Calculated properties

crystal	space group	case	method	remark	result
K2Te3	Pnma, orthorhombic	sheared by +1.2% between the [010] and [001] axes	BLYP	-	hole effective mass mh* harmonically averaged over directions 1.332 m₀
MnCl2	C2/m	-3.6% biaxial strain in the (001) plane, other dimensions held	LDA	-	net magnetic moment μ 0.0 μB/atom
AlBN2	P3m1	-3% uniaxial strain along [11-20], other dimensions held	PBEsol+D3(BJ)	-	CBM effective mass 0.48 m₀
ZrSiC2	P3m1, trigonal	-	PBEsol	doubtful: the cell is unstable against strain in DFT	stiffness matrix element C11 279.2 GPa; stiffness matrix element C12 101.3 GPa; stiffness matrix element C13 105.1 GPa; stiffness matrix element C33 331.9 GPa; stiffness matrix element C44 -28.13 GPa